At the DFT (r2SCAN) level, the (101) surface of Ta3Mo2Fe in P4/mmm (9.0 Å film) shows a theoretical VBM–CBM gap of 0.00 eV.

According to hybrid DFT (HSE06), the (010) facet of Ca2YAu2AgIn3 in #38 (t_film = 6.8 Å) has a theoretical VBM–CBM gap of 0.00 eV.

At the hybrid DFT (HSE06) level, Zr4Al in I4/m shows a theoretical VBM–CBM gap of 0.00 eV.

At the hybrid DFT (HSE06) level, the (010) facet of Nb5Te in #65 (t_film = 6.9 Å) shows a theoretical VBM–CBM gap of 0.00 eV.

At the hybrid DFT (HSE06) level, the (110) surface of Y5PtZn4 in P4/mmm (7.5 Å film) shows a theoretical VBM–CBM gap of 0.00 eV.

According to SOGGA, MnNi3Ga in #15 has a theoretical VBM–CBM gap of 0.00 eV.

According to DFT-PBEsol, a thin (100)-oriented layer of Fe4Pd4Ni5 (ca. 9 Å thick, in the ordered crystal's own setting, outermost Fe sites occupied by Pt) has a theoretical VBM–CBM gap of 0.00 eV.

According to hybrid DFT (HSE06), the (10-11) surface of Co2CuSn4 in R-3m (10.5 Å film) has a theoretical VBM–CBM gap of 0.00 eV.

According to hybrid DFT (HSE06), BaGaTaO5 in C2/c has a theoretical VBM–CBM gap of 5.05 eV.

At the HISS level, the (100) surface of BaZnO2 in Pna21 (15.8 Å film) shows a theoretical VBM–CBM gap of 3.51 eV.

At the hybrid DFT (HSE06) level, the (110) facet of Mg2Nb2O7 in #12 (t_film = 15.5 Å) shows a theoretical VBM–CBM gap of 4.65 eV.

According to DFT (r2SCAN), the (100) surface of InAlS2 in C2 (5.0 Å film) has a theoretical VBM–CBM gap of 3.21 eV.

According to r2SCAN+rVV10, the (11-20) surface of MoRu2Co in P-6m2 (4.0 Å film) has a theoretical VBM–CBM gap of 0.00 eV.

According to r2SCAN+D3(BJ), a sheet of BiTeSe4 in P-1 (1 layer) has a theoretical VBM–CBM gap of 0.00 eV.

According to hybrid DFT (HSE06), the (100) surface of Fr2AgAuCl6 in I4/mmm (7.2 Å film) has a theoretical VBM–CBM gap of 2.52 eV.

At the DFT-PBEsol level, PtPd4Ag4 in #139 shows a theoretical VBM–CBM gap of 0.00 eV.